Computed values

We ran binary-encounter-Bethe (BEB) theory on G0W0 levels//ωB97X-D3(BJ) on gaseous Ru(NMe2)2 (name: bis(dimethylamido)ruthenium) (remark: not checked against measurements) and found that its total electron-impact ionization cross section at 8 eV is 0.445 Å², its total electron-impact ionization cross section at 10 eV is 1.93 Å², its total electron-impact ionization cross section at 12 eV is 3.54 Å², its total electron-impact ionization cross section at 15 eV is 6.37 Å², its total electron-impact ionization cross section at 20 eV is 11.9 Å² and its total electron-impact ionization cross section at 30 eV is 19.3 Å².

When gaseous HfH3 (name: hafnium trihydride) is calculated with binary-encounter-Bethe (BEB) theory on G0W0 levels//ωB97X-D3(BJ) (remark: not checked against measurements), the total electron-impact ionization cross section at 8 eV is 0.0523 Å², the total electron-impact ionization cross section at 10 eV is 0.337 Å², the total electron-impact ionization cross section at 12 eV is 1.02 Å², the total electron-impact ionization cross section at 15 eV is 2.54 Å², the total electron-impact ionization cross section at 20 eV is 4.42 Å² and the total electron-impact ionization cross section at 30 eV is 6.27 Å².

When gaseous VO(NH2) (name: amidooxovanadium) is calculated with binary-encounter-Bethe (BEB) theory on G0W0 levels//ωB97X-D3(BJ) (remark: not checked against measurements), the total electron-impact ionization cross section at 8 eV is 0.00104 Å², the total electron-impact ionization cross section at 10 eV is 0.236 Å², the total electron-impact ionization cross section at 12 eV is 0.747 Å², the total electron-impact ionization cross section at 15 eV is 1.93 Å², the total electron-impact ionization cross section at 20 eV is 3.80 Å² and the total electron-impact ionization cross section at 30 eV is 6.24 Å².

When gaseous CoCp(OH2) (name: aqua(cyclopentadienyl)cobalt) is calculated with binary-encounter-Bethe (BEB) theory on Hartree-Fock orbitals with an ωB97M-V threshold (remark: not checked against measurements), the total electron-impact ionization cross section at 8 eV is 0.370 Å².

We ran binary-encounter-Bethe (BEB) theory on G0W0 levels//ωB97X-D3(BJ) on gaseous MnCp (name: (cyclopentadienyl)manganese) (remark: not checked against measurements) and found that its total electron-impact ionization cross section at 8 eV is 0.238 Å², its total electron-impact ionization cross section at 10 eV is 1.12 Å², its total electron-impact ionization cross section at 12 eV is 2.14 Å², its total electron-impact ionization cross section at 15 eV is 3.94 Å², its total electron-impact ionization cross section at 20 eV is 7.16 Å² and its total electron-impact ionization cross section at 30 eV is 11.7 Å².

We ran binary-encounter-Bethe (BEB) theory on G0W0 levels//ωB97X-D3(BJ) on gaseous SiH(NMe2)2 (name: bis(dimethylamido)hydridosilicon) (remark: not checked against measurements) and found that its total electron-impact ionization cross section at 8 eV is 0.166 Å², its total electron-impact ionization cross section at 10 eV is 0.828 Å², its total electron-impact ionization cross section at 12 eV is 1.73 Å², its total electron-impact ionization cross section at 15 eV is 3.74 Å², its total electron-impact ionization cross section at 20 eV is 8.42 Å² and its total electron-impact ionization cross section at 30 eV is 15.1 Å².

When gaseous Rh(Me-amd)2 (name: bis(N,N'-dimethylacetamidinato)rhodium) is calculated with binary-encounter-Bethe (BEB) theory on G0W0 levels//ωB97X-D3(BJ) (remark: not checked against measurements), the total electron-impact ionization cross section at 8 eV is 0.677 Å², the total electron-impact ionization cross section at 10 eV is 2.56 Å², the total electron-impact ionization cross section at 12 eV is 4.88 Å², the total electron-impact ionization cross section at 15 eV is 9.14 Å², the total electron-impact ionization cross section at 20 eV is 17.9 Å² and the total electron-impact ionization cross section at 30 eV is 30.0 Å².

When gaseous NbH2 (name: niobium dihydride) is calculated with binary-encounter-Bethe (BEB) theory on G0W0 levels//ωB97X-D3(BJ) (remark: not checked against measurements), the total electron-impact ionization cross section at 8 eV is 0.0341 Å², the total electron-impact ionization cross section at 10 eV is 0.675 Å², the total electron-impact ionization cross section at 12 eV is 1.73 Å², the total electron-impact ionization cross section at 15 eV is 3.30 Å², the total electron-impact ionization cross section at 20 eV is 5.14 Å² and the total electron-impact ionization cross section at 30 eV is 6.94 Å².

We ran binary-encounter-Bethe (BEB) theory on G0W0 levels//ωB97X-D3(BJ) on gaseous Zr(MeCp)Me (name: methyl(methylcyclopentadienyl)zirconium) (remark: not checked against measurements) and found that its total electron-impact ionization cross section at 8 eV is 0.938 Å², its total electron-impact ionization cross section at 10 eV is 2.38 Å², its total electron-impact ionization cross section at 12 eV is 4.11 Å², its total electron-impact ionization cross section at 15 eV is 7.18 Å², its total electron-impact ionization cross section at 20 eV is 12.5 Å² and its total electron-impact ionization cross section at 30 eV is 19.6 Å².

When gaseous AsH(NEt2)2 (name: bis(diethylamino)arsine) is calculated with binary-encounter-Bethe (BEB) theory on Hartree-Fock orbitals with an ωB97M-V threshold (remark: not checked against measurements), the total electron-impact ionization cross section at 8 eV is 0.0696 Å², the total electron-impact ionization cross section at 10 eV is 0.543 Å², the total electron-impact ionization cross section at 12 eV is 1.48 Å², the total electron-impact ionization cross section at 15 eV is 3.80 Å², the total electron-impact ionization cross section at 20 eV is 10.1 Å² and the total electron-impact ionization cross section at 30 eV is 19.7 Å².

We ran binary-encounter-Bethe (BEB) theory on G0W0 levels//ωB97X-D3(BJ) on gaseous AlH(OEt) (name: ethoxohydridoaluminium) (remark: not checked against measurements) and found that its total electron-impact ionization cross section at 8 eV is 0.00698 Å², its total electron-impact ionization cross section at 10 eV is 0.350 Å², its total electron-impact ionization cross section at 12 eV is 0.822 Å², its total electron-impact ionization cross section at 15 eV is 2.12 Å², its total electron-impact ionization cross section at 20 eV is 4.70 Å² and its total electron-impact ionization cross section at 30 eV is 8.22 Å².

We ran binary-encounter-Bethe (BEB) theory on G0W0 levels//ωB97X-D3(BJ) on gaseous IrCp(CO)(CNMe) (name: carbonyl(cyclopentadienyl)(methyl isocyanide)iridium) (remark: not checked against measurements) and found that its total electron-impact ionization cross section at 8 eV is 0.457 Å², its total electron-impact ionization cross section at 10 eV is 1.80 Å², its total electron-impact ionization cross section at 12 eV is 3.62 Å², its total electron-impact ionization cross section at 15 eV is 6.81 Å², its total electron-impact ionization cross section at 20 eV is 13.0 Å² and its total electron-impact ionization cross section at 30 eV is 21.8 Å².

We ran binary-encounter-Bethe (BEB) theory on G0W0 levels//ωB97X-D3(BJ) on gaseous Sc(NMe2)2(OH) (name: bis(dimethylamido)(hydroxo)scandium) (remark: not checked against measurements) and found that its total electron-impact ionization cross section at 8 eV is 0.00843 Å², its total electron-impact ionization cross section at 10 eV is 0.753 Å², its total electron-impact ionization cross section at 12 eV is 1.84 Å², its total electron-impact ionization cross section at 15 eV is 4.27 Å², its total electron-impact ionization cross section at 20 eV is 9.51 Å² and its total electron-impact ionization cross section at 30 eV is 16.8 Å².

When gaseous MoS (name: molybdenum monosulfide) is calculated with binary-encounter-Bethe (BEB) theory on G0W0 levels//ωB97X-D3(BJ) (remark: not checked against measurements), the total electron-impact ionization cross section at 8 eV is 0.109 Å², the total electron-impact ionization cross section at 10 eV is 0.859 Å², the total electron-impact ionization cross section at 12 eV is 2.40 Å², the total electron-impact ionization cross section at 15 eV is 4.53 Å², the total electron-impact ionization cross section at 20 eV is 7.03 Å² and the total electron-impact ionization cross section at 30 eV is 9.78 Å².

We ran binary-encounter-Bethe (BEB) theory on G0W0 levels//ωB97X-D3(BJ) on gaseous Co(iPr-amd) (name: (N,N'-diisopropylacetamidinato)cobalt) (remark: not checked against measurements) and found that its total electron-impact ionization cross section at 8 eV is 0.419 Å², its total electron-impact ionization cross section at 10 eV is 1.30 Å², its total electron-impact ionization cross section at 12 eV is 2.52 Å², its total electron-impact ionization cross section at 15 eV is 5.85 Å², its total electron-impact ionization cross section at 20 eV is 12.9 Å² and its total electron-impact ionization cross section at 30 eV is 22.9 Å².

We ran binary-encounter-Bethe (BEB) theory on Hartree-Fock orbitals with an ωB97M-V threshold on gaseous Hf(NMe2)3(NSi2H6) (name: tris(dimethylamido)(disilylamido)hafnium) (remark: not checked against measurements) and found that its total electron-impact ionization cross section at 8 eV is 0.00830 Å², its total electron-impact ionization cross section at 10 eV is 0.569 Å², its total electron-impact ionization cross section at 12 eV is 1.68 Å², its total electron-impact ionization cross section at 15 eV is 4.87 Å², its total electron-impact ionization cross section at 20 eV is 12.7 Å² and its total electron-impact ionization cross section at 30 eV is 24.7 Å².

We ran binary-encounter-Bethe (BEB) theory on G0W0 levels//ωB97X-D3(BJ) on gaseous HfHCl (name: chlorohydridohafnium) (remark: not checked against measurements; spin-contaminated) and found that its total electron-impact ionization cross section at 8 eV is 0.190 Å², its total electron-impact ionization cross section at 10 eV is 0.883 Å², its total electron-impact ionization cross section at 12 eV is 1.62 Å², its total electron-impact ionization cross section at 15 eV is 3.38 Å², its total electron-impact ionization cross section at 20 eV is 5.78 Å² and its total electron-impact ionization cross section at 30 eV is 8.32 Å².

We ran binary-encounter-Bethe (BEB) theory on Hartree-Fock orbitals with an ωB97M-V threshold on gaseous Ru(EtCp)2 (name: bis(ethylcyclopentadienyl)ruthenium) (remark: not checked against measurements) and found that its total electron-impact ionization cross section at 8 eV is 0.354 Å², its total electron-impact ionization cross section at 10 eV is 1.73 Å² and its total electron-impact ionization cross section at 12 eV is 3.77 Å².

When gaseous MnCp(CO)(PF3) (name: carbonyl(cyclopentadienyl)(trifluorophosphine)manganese) is calculated with binary-encounter-Bethe (BEB) theory on G0W0 levels//ωB97X-D3(BJ) (remark: not checked against measurements; a ground state's spin is unsure), the total electron-impact ionization cross section at 8 eV is 0.101 Å², the total electron-impact ionization cross section at 10 eV is 0.702 Å², the total electron-impact ionization cross section at 12 eV is 1.65 Å², the total electron-impact ionization cross section at 15 eV is 3.41 Å², the total electron-impact ionization cross section at 20 eV is 7.70 Å² and the total electron-impact ionization cross section at 30 eV is 15.1 Å².

When gaseous CoCp(NMe3) (name: (cyclopentadienyl)(trimethylamine)cobalt) is calculated with binary-encounter-Bethe (BEB) theory on G0W0 levels//ωB97X-D3(BJ) (remark: not checked against measurements), the total electron-impact ionization cross section at 8 eV is 0.779 Å², the total electron-impact ionization cross section at 10 eV is 2.06 Å², the total electron-impact ionization cross section at 12 eV is 3.32 Å², the total electron-impact ionization cross section at 15 eV is 6.21 Å², the total electron-impact ionization cross section at 20 eV is 12.0 Å² and the total electron-impact ionization cross section at 30 eV is 20.7 Å².

When gaseous InH(NMe2) (name: (dimethylamido)hydridoindium) is calculated with binary-encounter-Bethe (BEB) theory on G0W0 levels//ωB97X-D3(BJ) (remark: not checked against measurements), the total electron-impact ionization cross section at 8 eV is 0.0369 Å², the total electron-impact ionization cross section at 10 eV is 0.725 Å², the total electron-impact ionization cross section at 12 eV is 1.52 Å², the total electron-impact ionization cross section at 15 eV is 3.01 Å², the total electron-impact ionization cross section at 20 eV is 5.96 Å² and the total electron-impact ionization cross section at 30 eV is 10.0 Å².

When gaseous Ni(CO)2(SMe2) (name: dicarbonyl(dimethyl sulfide)nickel) is calculated with binary-encounter-Bethe (BEB) theory on G0W0 levels//ωB97X-D3(BJ) (remark: not checked against measurements), the total electron-impact ionization cross section at 8 eV is 0.155 Å², the total electron-impact ionization cross section at 10 eV is 0.836 Å², the total electron-impact ionization cross section at 12 eV is 1.63 Å², the total electron-impact ionization cross section at 15 eV is 2.97 Å², the total electron-impact ionization cross section at 20 eV is 6.83 Å² and the total electron-impact ionization cross section at 30 eV is 12.9 Å².

We ran binary-encounter-Bethe (BEB) theory on G0W0 levels//ωB97X-D3(BJ) on gaseous MnCp(CO)(SMe2) (name: carbonyl(cyclopentadienyl)(dimethyl sulfide)manganese) (remark: not checked against measurements) and found that its total electron-impact ionization cross section at 8 eV is 0.487 Å², its total electron-impact ionization cross section at 10 eV is 1.52 Å², its total electron-impact ionization cross section at 12 eV is 2.95 Å², its total electron-impact ionization cross section at 15 eV is 5.87 Å², its total electron-impact ionization cross section at 20 eV is 12.1 Å² and its total electron-impact ionization cross section at 30 eV is 21.3 Å².

We ran binary-encounter-Bethe (BEB) theory on Hartree-Fock orbitals with an ωB97M-V threshold on gaseous As(NEt2)2(OH) (name: bis(diethylamino)(hydroxy)arsine) (remark: not checked against measurements) and found that its total electron-impact ionization cross section at 8 eV is 0.0588 Å², its total electron-impact ionization cross section at 10 eV is 0.512 Å², its total electron-impact ionization cross section at 12 eV is 1.23 Å², its total electron-impact ionization cross section at 15 eV is 3.37 Å², its total electron-impact ionization cross section at 20 eV is 9.60 Å² and its total electron-impact ionization cross section at 30 eV is 19.5 Å².

We ran binary-encounter-Bethe (BEB) theory on G0W0 levels//ωB97X-D3(BJ) on gaseous V(NH2)2 (name: diamidovanadium) (remark: not checked against measurements) and found that its total electron-impact ionization cross section at 8 eV is 0.0511 Å², its total electron-impact ionization cross section at 10 eV is 0.566 Å², its total electron-impact ionization cross section at 12 eV is 1.41 Å², its total electron-impact ionization cross section at 15 eV is 2.80 Å², its total electron-impact ionization cross section at 20 eV is 5.05 Å² and its total electron-impact ionization cross section at 30 eV is 7.92 Å².

We ran binary-encounter-Bethe (BEB) theory on G0W0 levels//ωB97X-D3(BJ) on gaseous Ga(Me-amd) (name: (N,N'-dimethylacetamidinato)gallium) (remark: not checked against measurements) and found that its total electron-impact ionization cross section at 8 eV is 0.110 Å², its total electron-impact ionization cross section at 10 eV is 0.985 Å², its total electron-impact ionization cross section at 12 eV is 1.94 Å², its total electron-impact ionization cross section at 15 eV is 3.88 Å², its total electron-impact ionization cross section at 20 eV is 8.00 Å² and its total electron-impact ionization cross section at 30 eV is 13.8 Å².